titanium carbide TiC [Fm$\bar{3}$m], solute Os atoms, rich limits set by the pure elements or spontaneous vacancies, ignoring other compounds
functional: RPBE on r²SCAN geometries
remark: the same calculation in r2SCAN missed its lab check; this route is in doubt
activation energy for Ti-vacancy-mediated diffusion at equilibrium under Ti-rich conditions, referenced to the most stable site: 9.29 eV
equilibrium E$_{a}$ for C-vacancy-assisted diffusion from the ground-state site, Ti-rich: 5.31 eV
equilibrium E$_{a}$ for Ti-vacancy-assisted diffusion from the ground-state site, C-rich: 8.79 eV
activation energy for C-vacancy-mediated diffusion at equilibrium under C-rich conditions, referenced to the most stable site: 6.81 eV